Calculated properties

Calculations on SrPbTi2O6 in I-42m with MACE-MPA-0+D3(BJ) (machine-learned potential) (remark: doubtful: the cell and its end members may not have kept one structure) yield a formation energy referenced to the I4/mcm phases of SrTiO3 and PbTiO3 of -10.32 meV per atom.